DFT results

According to LDA, trigonal Ca₂TeF₂ (#164) has a wavenumber of the lowest-lying optical phonon at the Brillouin zone centre (negative if imaginary) of 132.2 1/cm.

At the PBEsol+DMFT level, cubic VMnFeIn (#216) (with the lattice vectors of VMnFeAl) shows a largest long-lived d-shell local moment in the paramagnetic state of 0.676 μ_B, a highest instantaneous on-site magnetic moment of the d electrons of 2.022 μ_B and a m*/m_band of 1.610.

According to GGA-PBEsol, hexagonal LaAuSn (#186) (remark: doubtful: the average over energy may be far from the value at the Fermi level itself, and can even change the other way) has a DOS within ~0.2 eV of EF of 0.220 states/eV per atom.

At the PET-OMat-S (machine-learned potential) level, tetragonal Na₃MnCl₅ (#140) shows a wavenumber of the lowest-lying optical phonon at the Brillouin zone centre (negative if imaginary) of -69.54 1/cm.

At the HSE level, SrGaSiH (P3m1) (+1.2% biaxial strain in the (10-10) plane) shows a me* of 0.27 mₑ.

According to GGA-PBEsol, Ge5Si4C (Imm2) has a DOS within ~0.2 eV of EF of 0.127 states/eV per atom.

At the HSE level, tetragonal CoPd₃Ni₄ (#139) shows a theoretical energy band gap of 0.00 eV.

At the GGA-PBEsol level, tetragonal CaZn₂Sn₂ (#139) shows a ΔEf of -0.25 eV/atom.